DFT results

glassy Te₅₀As₂₆Sb₂₄ by r2SCAN with HSE06's shift (remark: a learned potential made the glass) => refractive index at 1550 nm 4.894
glassy S₇₀Se₂₅As₅ by r2SCAN with HSE06's shift (remark: a learned potential made the glass) => refractive index at 1550 nm 2.241
glassy Se₅₇Sb₂₈Si₁₀S₅ by r2SCAN with HSE06's shift (remark: a learned potential made the glass) => refractive index at 1550 nm 2.784
glassy Te₅₀Si₃₅Se₁₅ by r2SCAN with HSE06's shift (remark: a learned potential made the glass) => refractive index at 1550 nm 2.684